Within r²SCAN+rVV10, AgCdGaTe3 (Cm) is found to have a density of 5.88 g/cm³, an energy above competing phases of 22 meV/atom and a cohesive energy of 2.86 eV/atom.
K2(NO2)(NO3) (P1) was studied in r2SCAN, where its density equals 2.06 g/cm³, its energy above competing phases equals 17 meV/atom and its cohesive energy equals 3.84 eV/atom.
Within r2SCAN, BeZnSi2As4 (I-4) is found to have a density of 4.43 g/cm³ and an energy above competing phases of 10 meV/atom.
ThTa2O7 (C2/m) was studied in r2SCAN, where its density equals 9.37 g/cm³, its energy above competing phases equals -18 meV/atom and its cohesive energy equals 7.61 eV/atom.
In experiments on V5W3O20 (monoclinic, R-Nb2O5 type, C2/m), the density is 5.21 g/cm³ (X-ray density). Within r²SCAN+U, V5W3O20 (P1) is found to have a density of 5.27 g/cm³ and an energy above competing phases of 26 meV/atom.
Within r²SCAN+rVV10, RbBa8Ag7Te8F8 (I-4m2) (no spin) is found to have a density of 6.31 g/cm³ and a cohesive energy of 4.31 eV/atom.
Li2CdSn2 (I41/amd) was studied in r²SCAN+rVV10, where its density equals 5.41 g/cm³, its energy above competing phases equals 4 meV/atom, its cohesive energy equals 2.59 eV/atom and its states at Fermi level equals 0.10 per eV per atom.
Within r2SCAN, Mg3Al14O24 (Cm) is found to have a density of 3.61 g/cm³, an energy above competing phases of 21 meV/atom and a cohesive energy of 6.27 eV/atom.
K2Na2NbW3O12 (Pmm2) was studied in r2SCAN, where its density equals 6.63 g/cm³, its energy above competing phases equals 8 meV/atom, its cohesive energy equals 5.83 eV/atom and its states at Fermi level equals 0.18 per eV per atom.
Within r²SCAN+rVV10, SbAs3Se6 (P-1) is found to have a density of 5.06 g/cm³, an energy above competing phases of 11 meV/atom and a cohesive energy of 2.98 eV/atom.
Within r²SCAN+rVV10, K2Th2Se5 (Cmce) is found to have a density of 5.92 g/cm³, an energy above competing phases of 15 meV/atom and a cohesive energy of 5.02 eV/atom.
DyMnSi (Pnma) was studied in r2SCAN, where its density equals 7.16 g/cm³, its energy above competing phases equals 7 meV/atom and its states at Fermi level equals 0.73 per eV per atom.
CeRh6Ge4 (P-6m2) was studied in r2SCAN, where its density equals 10.15 g/cm³, its energy above competing phases equals -41 meV/atom, its cohesive energy equals 5.52 eV/atom and its states at Fermi level equals 0.57 per eV per atom.
Within r²SCAN+U, Cu16ScIn7O32 (C2) is found to have a density of 6.86 g/cm³ and an energy above competing phases of 32 meV/atom.
TiTe3 (P21/m) was studied in optB86b-vdW, where its density equals 6.66 g/cm³, its energy above competing phases equals 24 meV/atom and its states at Fermi level equals 0.39 per eV per atom.
Within r²SCAN+rVV10, Mg2ZnAs2 (P3m1) is found to have a density of 4.44 g/cm³, an energy above competing phases of 4 meV/atom and a cohesive energy of 2.89 eV/atom.
Fe2Al2Se5 (P-3m1) was studied in r²SCAN+rVV10, where its density equals 4.71 g/cm³, its energy above competing phases equals 82 meV/atom and its cohesive energy equals 4.07 eV/atom.
Within r2SCAN, MgCdGe2As4 (I-4) is found to have a density of 4.84 g/cm³, an energy above competing phases of 3 meV/atom and a cohesive energy of 3.01 eV/atom.
Within r2SCAN, Ag2TiO3 (C2/c) is found to have a density of 6.48 g/cm³, an energy above competing phases of 9 meV/atom and a cohesive energy of 4.89 eV/atom.
Dy4As3S (I4/mmm) was studied in r2SCAN, where its density equals 7.99 g/cm³, its energy above competing phases equals 0 meV/atom and its states at Fermi level equals 0.20 per eV per atom.
Within r2SCAN, BaVN2 (Cmce) is found to have a density of 5.43 g/cm³, an energy above competing phases of 25 meV/atom and a cohesive energy of 5.36 eV/atom.
In the lab, Li2SnSe3 (monoclinic) shows a density of 4.078 g/cm³ (single crystal, calculated from X-ray cell). Li2SnSe3 (Cc) was studied in r²SCAN+rVV10, where its density equals 4.04 g/cm³, its energy above competing phases equals -7 meV/atom and its cohesive energy equals 3.41 eV/atom.
Hf36ZnSi17C18 (P-6m2) was studied in r2SCAN, where its density equals 10.69 g/cm³, its energy above competing phases equals 121 meV/atom, its cohesive energy equals 7.05 eV/atom and its states at Fermi level equals 0.37 per eV per atom.
Experimentally, Ca2GeO4 (Pnma) has a density of 3.53 g/cm³ (γ, olivine type). Ca2GeO4 (Pnma) was studied in r²SCAN+U, where its density equals 3.56 g/cm³ and its energy above competing phases equals -34 meV/atom.